Relaxed structures from a DFT study of P substituting for Si at the coincidence interface of Pnma NiSi(010) with two sheets of graphene

They can include metastable forms and reference structures, such as a clean host or a free molecule. Learned potentials proposed many of the starting structures, and made any amorphous part.

A periodic cell (C84Ni65PSi64), relaxed in r2SCAN+rVV10 with the first 58 atoms held:
214
Lattice="5.0979 5.5565 0 -10.1958 11.1131 0 0.3987 -1.5391 21.9629" pbc="T T T"
C 0.135 -0.316 16.065
C -0.919 0.656 16.063
C 1.834 1.535 16.065
C -0.594 2.065 16.065
C 0.781 2.507 16.068
C -3.021 2.595 16.069
C -1.647 3.036 16.068
C 3.533 3.387 16.069
C 1.106 3.917 16.067
C -1.322 4.446 16.077
C 2.48 4.359 16.07
C 0.053 4.889 16.073
C -3.749 4.976 16.093
C -2.375 5.417 16.093
C 2.805 5.77 16.07
C -4.802 5.947 16.101
C 0.378 6.3 16.075
C 1.752 6.742 16.068
C -2.049 6.828 16.102
C -0.675 7.27 16.094
C -4.477 7.357 16.11
C -3.103 7.799 16.105
C -6.905 7.886 16.104
C -5.531 8.328 16.111
C -0.35 8.68 16.095
C -7.959 8.858 16.09
C 1.024 9.122 16.084
C -2.778 9.209 16.11
C -5.206 9.739 16.106
C -1.403 9.651 16.106
C -3.831 10.181 16.111
C -7.634 10.268 16.077
C -6.26 10.71 16.086
C -1.078 11.061 16.106
C -8.687 11.239 16.065
C -3.506 11.59 16.111
C -2.132 12.033 16.112
C -5.935 12.12 16.08
C -4.56 12.562 16.097
C -6.988 13.09 16.068
C -4.235 13.972 16.084
C -5.289 14.943 16.072
Si -0.189 -0.457 19.531
Si -2.741 3.088 19.543
Si 2.358 3.109 19.535
Si -5.304 5.098 19.546
Si -0.199 5.089 19.543
Si -2.754 8.647 19.548
Si -7.851 8.66 19.534
Si -5.306 10.656 19.54
Ni 0.627 1.664 19.604
Ni -1.927 6.532 19.612
Ni 3.173 6.527 19.611
Ni -4.482 7.213 19.619
Ni 0.625 7.204 19.621
Ni -7.029 12.102 19.615
Ni -1.935 12.096 19.614
Ni -4.481 12.772 19.607
Si -3.162 4.692 0.848
Si -5.725 6.561 0.838
Si -8.28 10.279 0.849
Si -3.173 10.251 0.836
Si -5.731 12.137 0.837
Si -0.612 1.01 0.86
Ni -2.297 2.507 0.885
Ni 0.251 3.206 0.89
Si 1.929 4.719 0.86
Si -0.614 6.548 0.855
Ni -7.407 8.076 0.875
Ni -2.299 8.057 0.868
Ni 0.254 8.744 0.878
Ni -4.855 8.753 0.867
Ni -7.407 13.64 0.887
Ni -4.857 14.327 0.873
Si -1.343 3.776 2.545
Ni -4.765 5.279 2.509
Ni 0.339 5.288 2.547
Ni -2.213 5.959 2.525
Ni 2.893 5.98 2.546
Si -3.907 7.455 2.497
Si 1.205 7.472 2.533
Si -1.355 9.335 2.512
Si -6.461 9.372 2.501
Ni -9.861 10.872 2.546
Ni -4.771 10.863 2.501
Ni -2.226 11.526 2.504
Ni -7.319 11.552 2.525
Si -3.914 13.044 2.51
Si -6.45 14.916 2.535
Si 1.195 1.947 2.552
Ni -7.41 8.083 4.129
Ni -4.866 8.742 4.137
Si -3.185 10.23 4.138
Si -0.613 1.013 4.231
Ni -2.297 2.514 4.212
Ni 0.254 3.203 4.232
Si -3.172 4.691 4.188
Si 1.943 4.723 4.226
Si -5.728 6.558 4.155
Si -0.629 6.555 4.197
Ni -2.325 8.048 4.155
Ni 0.239 8.741 4.172
Si -8.265 10.287 4.201
Si -5.712 12.15 4.169
Ni -7.396 13.655 4.211
Ni -4.848 14.334 4.178
Ni -4.792 5.266 5.817
Ni -2.25 5.964 5.846
Si -3.954 7.467 5.841
Si -1.387 9.309 5.824
Si -6.427 9.364 5.789
Ni -4.759 10.865 5.801
Ni -2.248 11.514 5.753
Ni -7.284 11.566 5.849
Si 1.224 1.958 5.922
Si -1.365 3.782 5.914
Si 3.791 3.788 5.902
Ni 0.329 5.287 5.851
Ni 2.881 5.995 5.908
Si 1.21 7.504 5.869
Ni -9.855 10.879 5.888
Si -3.882 13.077 5.852
Si -5.899 6.462 7.427
Ni -7.389 8.144 7.414
Si -3.186 10.207 7.427
Si -0.628 6.589 7.469
Ni -2.383 8.042 7.461
Ni -4.895 8.69 7.544
Ni 0.206 8.778 7.458
Si -8.204 10.259 7.504
Si -5.646 12.131 7.499
Ni -4.787 14.323 7.547
Si -0.638 1.048 7.58
Ni 2.859 2.529 7.574
Ni -2.336 2.604 7.616
Ni 0.259 3.183 7.604
Si 1.913 4.698 7.561
Si -3.249 4.808 7.621
Ni 0.44 -0.249 9.037
Ni -5.083 5.179 9.042
Ni 0.349 5.339 9.05
Si -1.399 3.989 9.144
Ni 2.841 6.059 9.05
Ni -2.128 6.182 9.137
Si -4.069 7.231 9.136
Ni -4.62 10.868 9.076
Ni -7.202 11.411 9.095
Si 1.293 1.812 9.162
Si 3.718 4.035 9.173
Si 1.076 7.474 9.222
Si -3.54 12.913 9.204
P -6.28 9.435 9.311
Si -1.133 8.515 9.419
Ni -6.362 7.283 9.547
Si -2.254 10.74 9.602
Ni -5.667 13.18 9.597
C 0.133 -0.379 12.675
C 0.457 1.031 12.678
C 1.831 1.473 12.681
C -1.971 1.56 12.685
C -0.596 2.002 12.681
C 2.155 2.883 12.676
C 3.529 3.327 12.673
C -0.272 3.412 12.69
C -2.699 3.941 12.719
C 1.103 3.855 12.682
C -1.324 4.384 12.711
C 3.855 4.736 12.676
C -3.751 4.913 12.741
C 1.427 5.265 12.687
C 2.802 5.707 12.678
C -1 5.793 12.725
C 0.375 6.236 12.712
C -2.052 6.764 12.747
C 0.699 7.645 12.727
C 2.074 8.088 12.709
C -6.582 9.234 12.741
C -5.207 9.676 12.749
C -9.01 9.763 12.69
C -7.635 10.205 12.707
C -4.883 11.085 12.735
C -7.312 11.614 12.69
C -5.936 12.055 12.694
C -3.184 12.938 12.743
C -5.611 13.467 12.673
C -4.235 13.91 12.701
C -3.427 6.322 12.753
C -5.853 6.852 12.769
C -4.479 7.294 12.766
C -6.906 7.825 12.755
C -1.728 8.174 12.764
C -0.353 8.617 12.755
C -4.155 8.704 12.765
C -2.781 9.145 12.775
C -0.028 10.027 12.758
C -2.456 10.556 12.775
C -1.08 10.999 12.777
C -3.51 11.529 12.759
Si -3.483 5.94 21.142
Si -6.043 7.804 21.147
Si -0.933 7.793 21.148
Si -3.49 11.512 21.146
Si 1.609 0.407 21.153
Si -0.927 2.229 21.151
Ni -4.37 3.76 21.156
Ni 0.731 3.761 21.157
Ni -1.818 4.415 21.161
Ni 3.285 4.427 21.163
Si 1.619 5.941 21.151
Ni -9.472 9.333 21.156
Ni -4.38 9.328 21.157
Ni -6.927 9.989 21.154
Ni -1.828 9.98 21.156
Si -6.035 13.36 21.151

A periodic cell (C84Ni65PSi64), relaxed in r2SCAN+rVV10 with the first 58 atoms held:
214
Lattice="5.0979 5.5565 0 -10.1958 11.1131 0 0.3987 -1.5391 21.9629" pbc="T T T"
C 0.135 -0.316 16.065
C -0.919 0.656 16.063
C 1.834 1.535 16.065
C -0.594 2.065 16.065
C 0.781 2.507 16.068
C -3.021 2.595 16.069
C -1.647 3.036 16.068
C 3.533 3.387 16.069
C 1.106 3.917 16.067
C -1.322 4.446 16.077
C 2.48 4.359 16.07
C 0.053 4.889 16.073
C -3.749 4.976 16.093
C -2.375 5.417 16.093
C 2.805 5.77 16.07
C -4.802 5.947 16.101
C 0.378 6.3 16.075
C 1.752 6.742 16.068
C -2.049 6.828 16.102
C -0.675 7.27 16.094
C -4.477 7.357 16.11
C -3.103 7.799 16.105
C -6.905 7.886 16.104
C -5.531 8.328 16.111
C -0.35 8.68 16.095
C -7.959 8.858 16.09
C 1.024 9.122 16.084
C -2.778 9.209 16.11
C -5.206 9.739 16.106
C -1.403 9.651 16.106
C -3.831 10.181 16.111
C -7.634 10.268 16.077
C -6.26 10.71 16.086
C -1.078 11.061 16.106
C -8.687 11.239 16.065
C -3.506 11.59 16.111
C -2.132 12.033 16.112
C -5.935 12.12 16.08
C -4.56 12.562 16.097
C -6.988 13.09 16.068
C -4.235 13.972 16.084
C -5.289 14.943 16.072
Si -0.189 -0.457 19.531
Si -2.741 3.088 19.543
Si 2.358 3.109 19.535
Si -5.304 5.098 19.546
Si -0.199 5.089 19.543
Si -2.754 8.647 19.548
Si -7.851 8.66 19.534
Si -5.306 10.656 19.54
Ni 0.627 1.664 19.604
Ni -1.927 6.532 19.612
Ni 3.173 6.527 19.611
Ni -4.482 7.213 19.619
Ni 0.625 7.204 19.621
Ni -7.029 12.102 19.615
Ni -1.935 12.096 19.614
Ni -4.481 12.772 19.607
Si -3.168 4.693 0.844
Si -5.728 6.564 0.837
Si -3.174 10.256 0.838
Si -5.727 12.134 0.84
Si -0.614 1.011 0.856
Ni -2.3 2.507 0.883
Ni 0.251 3.204 0.887
Si 1.929 4.714 0.856
Si -0.617 6.553 0.851
Ni -7.406 8.077 0.872
Ni -2.303 8.061 0.869
Ni 0.249 8.746 0.876
Ni -4.857 8.756 0.867
Si -8.272 10.277 0.852
Ni -7.403 13.636 0.886
Ni -4.852 14.325 0.877
Si 1.198 1.938 2.544
Si -1.347 3.781 2.534
Ni -4.771 5.285 2.51
Ni 0.334 5.289 2.539
Ni -2.22 5.962 2.515
Ni 2.889 5.978 2.536
Si -3.911 7.462 2.499
Si 1.195 7.472 2.529
Si -1.359 9.341 2.511
Si -6.458 9.363 2.513
Ni -9.859 10.867 2.536
Ni -4.769 10.862 2.505
Ni -7.312 11.546 2.533
Ni -2.222 11.531 2.511
Si -3.902 13.046 2.517
Si -6.45 14.916 2.53
Ni -4.86 8.749 4.148
Si -0.616 1.01 4.214
Ni -2.304 2.51 4.189
Ni 0.25 3.199 4.213
Si -3.18 4.689 4.176
Si 1.94 4.714 4.211
Si -5.729 6.565 4.162
Si -0.639 6.553 4.187
Ni -7.403 8.088 4.167
Ni -2.328 8.057 4.151
Ni 0.227 8.741 4.176
Si -3.186 10.245 4.153
Si -8.26 10.284 4.206
Si -5.701 12.144 4.18
Ni -7.392 13.648 4.199
Ni -4.846 14.333 4.172
Ni -4.799 5.267 5.804
Ni 0.319 5.279 5.839
Ni -2.25 5.969 5.825
Si 1.195 7.469 5.838
Si -1.413 9.305 5.85
Si -6.394 9.376 5.821
Ni -4.749 10.879 5.847
Ni -2.253 11.519 5.784
Ni -7.281 11.572 5.848
Si 1.224 1.949 5.896
Si -1.377 3.773 5.884
Si 3.786 3.782 5.894
Ni 2.877 5.984 5.885
Si -3.927 7.492 5.854
Ni -9.857 10.874 5.868
Si -3.897 13.086 5.865
Si -5.833 6.523 7.39
Ni -7.385 8.158 7.398
Ni 0.203 8.75 7.416
Ni 0.238 3.183 7.539
Si -3.236 4.73 7.519
Si 1.901 4.704 7.544
Si -0.667 6.556 7.488
Si -3.168 10.219 7.481
Si -8.23 10.301 7.522
Si -5.662 12.154 7.531
Ni -4.798 14.348 7.538
Si -0.648 1.033 7.556
Ni -2.359 2.557 7.57
Ni 2.836 2.552 7.57
Ni -2.372 8.046 7.554
Ni -4.851 8.681 7.624
Ni -4.936 5.27 8.966
Ni 0.31 5.285 9.031
Ni 0.401 -0.226 9.064
Si -1.42 3.892 9.138
Ni -2.243 6.026 9.076
Ni 2.827 6.06 9.053
Ni -4.591 10.948 9.109
Ni -7.266 11.563 9.097
Si 1.19 1.878 9.163
Si 3.691 4.031 9.18
Si 1.029 7.426 9.21
Si -6.43 9.528 9.193
P -4 7.271 9.296
Si -3.446 13.012 9.296
Si -1.016 8.718 9.397
Ni -6.26 7.326 9.504
Si -2.168 10.82 9.6
Ni -5.589 13.222 9.604
C 0.16 -0.341 12.684
C 0.484 1.069 12.686
C 1.859 1.511 12.689
C -1.944 1.599 12.691
C -0.569 2.041 12.688
C 2.182 2.922 12.685
C 3.557 3.365 12.683
C -0.245 3.45 12.696
C 1.13 3.893 12.689
C -2.672 3.98 12.722
C -1.297 4.422 12.713
C 3.882 4.774 12.685
C -3.724 4.951 12.744
C 1.454 5.303 12.693
C 2.829 5.745 12.686
C -0.973 5.831 12.724
C 0.402 6.274 12.715
C -2.025 6.802 12.744
C 0.726 7.684 12.73
C 2.101 8.127 12.713
C -6.555 9.273 12.737
C -5.179 9.714 12.746
C -8.983 9.801 12.698
C -7.608 10.243 12.71
C -4.856 11.124 12.736
C -7.285 11.653 12.696
C -5.909 12.094 12.7
C -3.157 12.976 12.746
C -5.584 13.506 12.684
C -4.208 13.949 12.71
C -3.4 6.36 12.755
C -5.826 6.89 12.769
C -4.452 7.332 12.769
C -6.879 7.862 12.753
C -1.701 8.212 12.761
C -4.127 8.742 12.765
C -0.326 8.655 12.755
C -2.754 9.183 12.773
C -0.001 10.065 12.759
C -2.429 10.594 12.773
C -1.052 11.037 12.776
C -3.482 11.568 12.761
Si -0.928 2.229 21.15
Si -3.485 5.942 21.142
Si -6.043 7.805 21.145
Si -0.935 7.794 21.147
Si -3.491 11.512 21.147
Si 1.61 0.406 21.152
Ni -4.371 3.761 21.155
Ni 0.729 3.761 21.157
Ni -1.82 4.417 21.16
Ni 3.284 4.426 21.162
Si 1.618 5.941 21.15
Ni -9.47 9.332 21.158
Ni -4.379 9.328 21.157
Ni -6.926 9.989 21.154
Ni -1.829 9.981 21.154
Si -6.032 13.358 21.151

A periodic cell (C84Ni65PSi64), relaxed in r2SCAN+rVV10 with the first 58 atoms held:
214
Lattice="5.0979 5.5565 0 -10.1958 11.1131 0 0.3987 -1.5391 21.9629" pbc="T T T"
C 0.135 -0.316 16.065
C -0.919 0.656 16.063
C 1.834 1.535 16.065
C -0.594 2.065 16.065
C 0.781 2.507 16.068
C -3.021 2.595 16.069
C -1.647 3.036 16.068
C 3.533 3.387 16.069
C 1.106 3.917 16.067
C -1.322 4.446 16.077
C 2.48 4.359 16.07
C 0.053 4.889 16.073
C -3.749 4.976 16.093
C -2.375 5.417 16.093
C 2.805 5.77 16.07
C -4.802 5.947 16.101
C 0.378 6.3 16.075
C 1.752 6.742 16.068
C -2.049 6.828 16.102
C -0.675 7.27 16.094
C -4.477 7.357 16.11
C -3.103 7.799 16.105
C -6.905 7.886 16.104
C -5.531 8.328 16.111
C -0.35 8.68 16.095
C -7.959 8.858 16.09
C 1.024 9.122 16.084
C -2.778 9.209 16.11
C -5.206 9.739 16.106
C -1.403 9.651 16.106
C -3.831 10.181 16.111
C -7.634 10.268 16.077
C -6.26 10.71 16.086
C -1.078 11.061 16.106
C -8.687 11.239 16.065
C -3.506 11.59 16.111
C -2.132 12.033 16.112
C -5.935 12.12 16.08
C -4.56 12.562 16.097
C -6.988 13.09 16.068
C -4.235 13.972 16.084
C -5.289 14.943 16.072
Si -0.189 -0.457 19.531
Si -2.741 3.088 19.543
Si 2.358 3.109 19.535
Si -5.304 5.098 19.546
Si -0.199 5.089 19.543
Si -2.754 8.647 19.548
Si -7.851 8.66 19.534
Si -5.306 10.656 19.54
Ni 0.627 1.664 19.604
Ni -1.927 6.532 19.612
Ni 3.173 6.527 19.611
Ni -4.482 7.213 19.619
Ni 0.625 7.204 19.621
Ni -7.029 12.102 19.615
Ni -1.935 12.096 19.614
Ni -4.481 12.772 19.607
Si -3.167 4.691 0.843
Si -5.729 6.563 0.836
Si -0.616 6.554 0.849
Si -3.175 10.255 0.836
Si -5.727 12.135 0.836
Si -0.61 1.01 0.856
Ni -2.297 2.506 0.878
Ni 0.252 3.204 0.886
Si 1.931 4.714 0.854
Ni -7.407 8.077 0.884
Ni -2.304 8.06 0.87
Ni 0.249 8.746 0.872
Ni -4.856 8.755 0.864
Si -8.275 10.28 0.852
Ni -7.403 13.637 0.884
Ni -4.853 14.325 0.878
Si 1.201 1.941 2.545
Si -1.347 3.78 2.532
Ni -4.771 5.282 2.506
Ni 0.336 5.289 2.536
Ni -2.218 5.963 2.514
Ni 2.893 5.979 2.534
Si -3.914 7.46 2.498
Si 1.201 7.471 2.521
Si -1.362 9.341 2.51
Si -6.452 9.373 2.506
Ni -9.857 10.868 2.542
Ni -4.767 10.862 2.501
Ni -7.311 11.549 2.53
Ni -2.229 11.527 2.513
Si -3.914 13.042 2.518
Si -6.448 14.914 2.531
Ni -7.4 8.088 4.136
Ni -2.329 8.052 4.147
Si -0.616 1.016 4.214
Ni -2.301 2.513 4.193
Ni 0.25 3.203 4.211
Si -3.172 4.69 4.175
Si 1.94 4.721 4.206
Si -5.73 6.551 4.161
Si -0.633 6.558 4.182
Ni -4.866 8.742 4.155
Ni 0.236 8.743 4.16
Si -3.209 10.245 4.164
Si -8.258 10.294 4.21
Si -5.704 12.13 4.187
Ni -7.391 13.648 4.203
Ni -4.846 14.332 4.18
Ni -4.785 5.255 5.812
Ni 0.328 5.284 5.828
Ni -2.242 5.955 5.832
Si -3.943 7.451 5.835
Si -1.381 9.302 5.814
Si -6.42 9.359 5.807
Ni -2.251 11.508 5.771
Si -3.873 13.077 5.834
Si 1.213 1.957 5.895
Si -1.373 3.78 5.893
Si 3.767 3.818 5.872
Ni 2.876 6.004 5.886
Si 1.203 7.504 5.851
Ni -9.857 10.881 5.874
Ni -4.774 10.889 5.911
Ni -7.28 11.571 5.877
Si -5.866 6.469 7.417
Ni -7.396 8.121 7.395
Si -3.132 10.16 7.444
Si 1.913 4.715 7.543
Si -0.616 6.565 7.465
Ni -2.365 8.012 7.452
Ni -4.872 8.675 7.546
Ni 0.209 8.764 7.455
Si -8.247 10.238 7.508
P -5.705 12.2 7.522
Ni -4.82 14.311 7.492
Si -0.645 1.055 7.561
Ni -2.346 2.598 7.597
Ni 2.847 2.552 7.552
Ni 0.251 3.197 7.558
Si -3.24 4.797 7.612
Ni 0.406 -0.24 9.042
Ni -5.058 5.178 9.035
Ni -4.621 10.953 8.971
Ni -7.254 11.526 9.023
Si -1.391 3.957 9.146
Ni 0.358 5.317 9.054
Ni 2.842 6.067 9.053
Ni -2.111 6.152 9.13
Si 1.212 1.863 9.171
Si 3.679 4.036 9.21
Si -4.021 7.246 9.159
Si 1.061 7.463 9.221
Si -6.398 9.474 9.209
Si -3.441 13.022 9.319
Si -1.15 8.538 9.405
Ni -6.285 7.286 9.524
Si -2.245 10.78 9.593
Ni -5.596 13.212 9.563
C 0.194 -0.318 12.688
C 0.518 1.092 12.689
C 1.894 1.535 12.694
C -1.909 1.622 12.692
C -0.534 2.064 12.69
C -2.962 2.593 12.713
C 2.217 2.945 12.691
C 3.592 3.388 12.692
C -0.21 3.474 12.699
C 1.165 3.916 12.693
C -2.637 4.003 12.723
C -1.262 4.445 12.717
C 3.917 4.797 12.69
C -3.689 4.974 12.743
C 1.489 5.326 12.696
C 2.864 5.768 12.688
C -0.938 5.854 12.729
C 0.436 6.297 12.717
C -1.99 6.825 12.749
C 0.761 7.707 12.729
C -6.52 9.295 12.743
C -8.948 9.824 12.704
C -7.573 10.267 12.715
C -4.821 11.147 12.742
C -7.25 11.676 12.702
C -5.874 12.118 12.708
C -5.55 13.529 12.696
C -4.174 13.972 12.72
C -3.365 6.383 12.755
C -5.792 6.913 12.771
C -4.417 7.355 12.768
C -6.845 7.886 12.76
C -1.667 8.236 12.765
C -0.291 8.678 12.755
C -4.093 8.765 12.766
C -2.719 9.206 12.776
C -5.145 9.737 12.751
C 0.033 10.088 12.758
C -2.394 10.618 12.777
C -1.018 11.06 12.778
C -3.448 11.591 12.766
C -3.122 12.999 12.754
Si -0.927 2.23 21.149
Si -3.485 5.941 21.142
Si 1.618 5.941 21.148
Si -6.045 7.802 21.148
Si -0.936 7.794 21.147
Si -3.488 11.514 21.148
Si -6.032 13.359 21.15
Si 1.61 0.405 21.151
Ni -4.372 3.76 21.153
Ni 0.73 3.761 21.156
Ni -1.82 4.417 21.161
Ni 3.286 4.427 21.161
Ni -9.469 9.332 21.156
Ni -4.38 9.328 21.152
Ni -6.926 9.988 21.154
Ni -1.828 9.981 21.156

A periodic cell (C84Ni65PSi64), relaxed in r2SCAN+rVV10 with the first 58 atoms held:
214
Lattice="5.0979 5.5565 0 -10.1958 11.1131 0 0.3987 -1.5391 21.9629" pbc="T T T"
C 0.135 -0.316 16.065
C -0.919 0.656 16.063
C 1.834 1.535 16.065
C -0.594 2.065 16.065
C 0.781 2.507 16.068
C -3.021 2.595 16.069
C -1.647 3.036 16.068
C 3.533 3.387 16.069
C 1.106 3.917 16.067
C -1.322 4.446 16.077
C 2.48 4.359 16.07
C 0.053 4.889 16.073
C -3.749 4.976 16.093
C -2.375 5.417 16.093
C 2.805 5.77 16.07
C -4.802 5.947 16.101
C 0.378 6.3 16.075
C 1.752 6.742 16.068
C -2.049 6.828 16.102
C -0.675 7.27 16.094
C -4.477 7.357 16.11
C -3.103 7.799 16.105
C -6.905 7.886 16.104
C -5.531 8.328 16.111
C -0.35 8.68 16.095
C -7.959 8.858 16.09
C 1.024 9.122 16.084
C -2.778 9.209 16.11
C -5.206 9.739 16.106
C -1.403 9.651 16.106
C -3.831 10.181 16.111
C -7.634 10.268 16.077
C -6.26 10.71 16.086
C -1.078 11.061 16.106
C -8.687 11.239 16.065
C -3.506 11.59 16.111
C -2.132 12.033 16.112
C -5.935 12.12 16.08
C -4.56 12.562 16.097
C -6.988 13.09 16.068
C -4.235 13.972 16.084
C -5.289 14.943 16.072
Si -0.189 -0.457 19.531
Si -2.741 3.088 19.543
Si 2.358 3.109 19.535
Si -5.304 5.098 19.546
Si -0.199 5.089 19.543
Si -2.754 8.647 19.548
Si -7.851 8.66 19.534
Si -5.306 10.656 19.54
Ni 0.627 1.664 19.604
Ni -1.927 6.532 19.612
Ni 3.173 6.527 19.611
Ni -4.482 7.213 19.619
Ni 0.625 7.204 19.621
Ni -7.029 12.102 19.615
Ni -1.935 12.096 19.614
Ni -4.481 12.772 19.607
Si -3.165 4.692 0.846
Si -5.724 6.565 0.835
Si -3.177 10.254 0.834
Si -5.728 12.134 0.84
Si -0.613 1.012 0.857
Ni -2.298 2.507 0.882
Ni 0.252 3.205 0.887
Si 1.932 4.715 0.856
Si -0.614 6.554 0.852
Ni -7.407 8.078 0.875
Ni -2.3 8.062 0.87
Ni 0.252 8.747 0.876
Ni -4.857 8.756 0.872
Si -8.276 10.278 0.851
Ni -7.405 13.637 0.886
Ni -4.855 14.326 0.878
Si 1.197 1.944 2.548
Si -1.343 3.778 2.537
Ni -4.766 5.286 2.511
Ni 0.339 5.289 2.538
Ni -2.213 5.962 2.516
Ni 2.893 5.979 2.541
Si -3.907 7.462 2.501
Si 1.203 7.473 2.53
Si -1.354 9.345 2.508
Si -6.462 9.369 2.511
Ni -9.862 10.87 2.54
Ni -4.771 10.865 2.508
Ni -2.225 11.533 2.496
Ni -7.318 11.55 2.528
Si -3.911 13.046 2.517
Si -6.453 14.914 2.535
Ni -2.316 8.059 4.144
Ni -4.86 8.756 4.143
Si -3.181 10.254 4.15
Si -0.613 1.011 4.225
Ni -2.297 2.509 4.2
Ni 0.252 3.203 4.221
Si -3.167 4.684 4.175
Si 1.941 4.721 4.219
Si -5.741 6.56 4.156
Si -0.627 6.554 4.187
Ni -7.412 8.089 4.153
Ni 0.238 8.741 4.175
Si -8.273 10.294 4.205
Si -5.712 12.142 4.182
Ni -7.397 13.652 4.212
Ni -4.852 14.335 4.175
Ni -4.784 5.264 5.801
Ni 0.327 5.283 5.841
Ni -2.243 5.952 5.828
Si -3.926 7.461 5.792
Si -1.394 9.326 5.821
Si -6.428 9.393 5.793
Ni -4.751 10.878 5.835
Ni -2.244 11.52 5.795
Si 1.21 1.964 5.92
Si -1.367 3.776 5.901
Si 3.781 3.791 5.901
Ni 2.879 5.993 5.903
Si 1.213 7.495 5.858
Ni -9.863 10.883 5.889
Ni -7.296 11.575 5.855
Si -3.904 13.071 5.855
Si -5.814 6.564 7.364
Ni -2.384 8.027 7.425
Ni -7.384 8.138 7.384
Ni 0.207 8.764 7.433
Si -0.641 6.573 7.464
Ni -4.852 8.726 7.472
Si -3.127 10.212 7.493
Si -8.218 10.267 7.523
Si -5.682 12.13 7.528
Ni -4.803 14.331 7.53
Si -0.645 1.05 7.582
Ni 2.834 2.542 7.571
Ni -2.338 2.613 7.611
Ni 0.243 3.192 7.605
Si 1.897 4.71 7.561
Si -3.259 4.82 7.618
Ni -5.119 5.189 8.966
Ni 0.415 -0.251 9.057
Si -1.419 4.013 9.146
Ni 0.335 5.354 9.064
Ni 2.834 6.065 9.052
Ni -2.16 6.216 9.145
Ni -4.644 10.893 9.078
Ni -7.24 11.452 9.116
Si 1.258 1.826 9.176
Si 3.688 4.033 9.179
Si -4.124 7.284 9.152
Si 1.079 7.486 9.203
Si -6.368 9.379 9.232
Si -3.546 13.001 9.199
Si -1.16 8.512 9.365
Ni -6.433 7.164 9.555
P -2.281 10.646 9.616
Ni -5.664 13.195 9.601
C 0.133 -0.382 12.678
C 0.457 1.028 12.681
C 1.832 1.47 12.685
C -1.971 1.557 12.684
C -0.596 1.999 12.682
C 2.155 2.88 12.68
C 3.53 3.324 12.678
C -0.272 3.409 12.69
C -2.699 3.938 12.716
C 1.103 3.851 12.683
C -1.324 4.381 12.709
C 3.855 4.733 12.679
C -3.751 4.91 12.738
C 1.427 5.261 12.686
C 2.802 5.704 12.679
C -1 5.79 12.721
C 0.375 6.232 12.709
C -2.052 6.761 12.743
C 0.699 7.642 12.723
C 2.074 8.085 12.706
C -6.582 9.231 12.735
C -5.207 9.672 12.746
C -9.009 9.759 12.692
C -7.634 10.202 12.706
C -4.882 11.082 12.735
C -7.311 11.611 12.693
C -5.936 12.052 12.697
C -3.184 12.934 12.743
C -5.611 13.464 12.679
C -4.235 13.907 12.704
C -3.427 6.319 12.75
C -5.853 6.848 12.766
C -4.478 7.291 12.764
C -6.906 7.82 12.75
C -1.728 8.171 12.761
C -0.353 8.614 12.751
C -4.154 8.701 12.763
C -2.78 9.143 12.778
C -0.028 10.024 12.756
C -2.456 10.553 12.785
C -1.081 10.995 12.779
C -3.509 11.525 12.764
Si -0.927 2.23 21.149
Si -3.484 5.944 21.145
Si -6.043 7.804 21.148
Si -0.934 7.794 21.147
Si -3.491 11.514 21.147
Si 1.609 0.406 21.151
Ni -4.37 3.762 21.153
Ni 0.73 3.762 21.157
Ni -1.82 4.417 21.163
Ni 3.285 4.427 21.161
Si 1.619 5.942 21.151
Ni -9.471 9.332 21.158
Ni -4.381 9.328 21.155
Ni -6.926 9.988 21.155
Ni -1.829 9.982 21.155
Si -6.033 13.359 21.152
